{"formula": "rhombohedral Co2AuSn4", "sg": "R-3m", "xc": "GGA-PBEsol", "c33 [GPa]": 200.0, "c44 [GPa]": 59.83, "Poisson's ratio from the Hill-averaged bulk and shear moduli": 0.314, "polycrystalline longitudinal elastic wave velocity vl [km s⁻¹]": 4.276, "S-wave velocity of the polycrystalline material [km s⁻¹]": 2.225, "Debye temperature ΘD from the average sound velocity [K]": 277.8}
{"formula": "tetragonal LaYCd6", "sg": "P4/mmm", "xc": "r²SCAN", "c33 [GPa]": 77.58, "c44 [GPa]": 32.31, "Poisson's ratio from the Hill-averaged bulk and shear moduli": 0.332, "polycrystalline longitudinal elastic wave velocity vl [km s⁻¹]": 3.416, "S-wave velocity of the polycrystalline material [km s⁻¹]": 1.714, "Debye temperature ΘD from the average sound velocity [K]": 198.8}
{"formula": "NaBTiO4", "sg": "I-4", "xc": "GGA-PBEsol", "c33 [GPa]": 108.2, "c44 [GPa]": 26.50, "Poisson's ratio from the Hill-averaged bulk and shear moduli": 0.265, "polycrystalline longitudinal elastic wave velocity vl [km s⁻¹]": 6.214, "S-wave velocity of the polycrystalline material [km s⁻¹]": 3.512, "Debye temperature ΘD from the average sound velocity [K]": 498.5}
{"formula": "tetragonal YSc2InC", "sg": "P4/mmm", "xc": "GGA-PBEsol", "c33 [GPa]": 217.6, "c44 [GPa]": 68.83, "Poisson's ratio from the Hill-averaged bulk and shear moduli": 0.182, "polycrystalline longitudinal elastic wave velocity vl [km s⁻¹]": 6.280, "S-wave velocity of the polycrystalline material [km s⁻¹]": 3.913, "Debye temperature ΘD from the average sound velocity [K]": 474.0}
{"formula": "tetragonal ordered Ta0.8Nb0.2C", "sg": "I4/m", "xc": "GGA-PBEsol", "c33 [GPa]": 734.4, "c44 [GPa]": 177.2, "Poisson's ratio from the Hill-averaged bulk and shear moduli": 0.231, "polycrystalline longitudinal elastic wave velocity vl [km s⁻¹]": 6.926, "S-wave velocity of the polycrystalline material [km s⁻¹]": 4.095, "Debye temperature ΘD from the average sound velocity [K]": 608.1}
{"formula": "Ni2In-type Zr2Al", "xc": "rev-vdW-DF2", "c33 [GPa]": 194.5, "c44 [GPa]": 55.08, "Poisson's ratio from the Hill-averaged bulk and shear moduli": 0.281, "polycrystalline longitudinal elastic wave velocity vl [km s⁻¹]": 5.596, "S-wave velocity of the polycrystalline material [km s⁻¹]": 3.087, "Debye temperature ΘD from the average sound velocity [K]": 373.6}
{"formula": "Ti2W5C3N4", "sg": "P3m1", "xc": "GGA-PBEsol", "c33 [GPa]": 790.7, "c44 [GPa]": 195.4, "Poisson's ratio from the Hill-averaged bulk and shear moduli": 0.240}
{"formula": "trigonal Pd7Cu2", "sg": "P-31m", "xc": "GGA-PBEsol", "c33 [GPa]": 311.8, "c44 [GPa]": 50.95, "Poisson's ratio from the Hill-averaged bulk and shear moduli": 0.361}
{"formula": "tetragonal W4Mo5", "sg": "I4/mmm", "xc": "GGA-PBEsol", "c33 [GPa]": 513.4, "c44 [GPa]": 126.7, "Poisson's ratio from the Hill-averaged bulk and shear moduli": 0.298}
{"formula": "IrPtSn4", "sg": "P4/mmm", "xc": "GGA-PBEsol", "c33 [GPa]": 171.3, "c44 [GPa]": 37.31, "Poisson's ratio from the Hill-averaged bulk and shear moduli": 0.357, "polycrystalline longitudinal elastic wave velocity vl [km s⁻¹]": 3.927, "S-wave velocity of the polycrystalline material [km s⁻¹]": 1.851, "Debye temperature ΘD from the average sound velocity [K]": 222.2}
{"formula": "tetragonal RuNi4Ga5", "sg": "P4/mmm", "xc": "GGA-PBEsol", "c33 [GPa]": 240.7, "c44 [GPa]": 93.56, "Poisson's ratio from the Hill-averaged bulk and shear moduli": 0.344, "polycrystalline longitudinal elastic wave velocity vl [km s⁻¹]": 5.375, "S-wave velocity of the polycrystalline material [km s⁻¹]": 2.623, "Debye temperature ΘD from the average sound velocity [K]": 381.1}
{"formula": "Y3Ru2Ni", "sg": "P4/mmm", "xc": "GGA-PBEsol", "c33 [GPa]": 192.1, "c44 [GPa]": 38.83, "Poisson's ratio from the Hill-averaged bulk and shear moduli": 0.312, "polycrystalline longitudinal elastic wave velocity vl [km s⁻¹]": 4.786, "S-wave velocity of the polycrystalline material [km s⁻¹]": 2.500, "Debye temperature ΘD from the average sound velocity [K]": 313.2}